{"compound": "hexagonal AgCa2Mg3", "space_group": "P6_3/mmc, hexagonal", "system": "Pb substituting for Ag, 1/6 substitution", "method": "MACE-MPA-0 (machine-learned potential)", "substitution energy [eV]": -0.36}
{"compound": "cubic K2O3Pb2", "space_group": "I2_13, cubic", "system": "Ga substituting for Pb, 1/8 substitution", "method": "r2SCAN", "substitution energy [eV]": -0.08}
{"compound": "orthorhombic Al4PtRu3", "space_group": "Pmmm, orthorhombic", "system": "Si substituting for Al (next to 6 Al and 8 Ru), 1/16 substitution", "method": "HSE06", "substitution energy [eV]": -0.36}
{"compound": "tetragonal MnSn2", "space_group": "I4/mcm, tetragonal", "system": "Ir substituting for Sn, 1/16 substitution", "method": "r2SCAN", "remark": "doubtful", "substitution energy [eV]": 0.76}